Computed values

Si(100)-(2×1), with one F on each dimer atom, etch step (*Si)2(*SiF)SiF + HF(g) → (*Si)(*SiF)SiF2 + *SiH (HF breaking the Si-Si back bond; doped with P; P in place of a subsurface Si, two bonds from the site), 1.18 nm² cell by r2SCAN+rVV10 (remark: not checked against measurements; a state is metallic, and so sensitive to the k-mesh) -> E_ads of the reactant (negative if bound) -0.46 eV, net energy change from non-interacting reactants to product at the preferred site among those tested -0.82 eV
H-covered Si(001)-2×1, with one Ge atom just under the site, reaction Si3H8(g) + H* → SiH3* + Si2H6(g) (exchange with a surface group; the molecule's Si atom gives one of its own H atoms to the leaving group, and takes the surface's) at a surface Si atom, 2.36 nm² cell by rev-vdW-DF2//r2SCAN+rVV10 (remark: not checked against measurements) -> reactant adsorption energy (negative if bound) -0.45 eV, energy change on going from the separated reactants to the separated products -0.26 eV, product-complex energy relative to the separated reactants (products adsorbed, not yet desorbed) -0.56 eV, desorption energy of the gas-phase product 0.30 eV
hydroxylated (101) surface of α-cristobalite SiO2 with 4.9 single silanol groups nm⁻², etch step (*CH2)(*O)2SiF + H2O(g) → (*O)2SiF(OH) + *CH3 (H2O breaking the Si-C back bond; CH2 in place of one of the site's O neighbours), 1.63 nm² surface cell by ωB97M-V//r2SCAN+rVV10 (remark: not checked against measurements) -> reactant adsorption energy before reaction (negative means binding) -0.54 eV, reaction energy relative to the separated reactants -0.07 eV
H-terminated Ge(100)-(2×1) (one H per dimer atom), etch step (*Ge)2(*GeH)GeH + H2(g) → (*Ge)(*GeH)GeH2 + *GeH (H2 breaking the Ge-Ge back bond), 1.28 nm² surface cell by r2SCAN+rVV10 (remark: not checked against measurements) -> E_ads of the reactant (negative if bound) -0.05 eV, product energy relative to the separated reactants 0.77 eV
pristine bixbyite In2O3(111), etch step CHF3(g) → CHF2 (on 1 O) + F (on 2 In) (CHF3 breaking its C-F bond), 1.78 nm² surface cell by r2SCAN+rVV10 (remark: not checked against measurements) -> E_ads of the reactant (negative if bound) -0.63 eV, product energy relative to the separated reactants -2.26 eV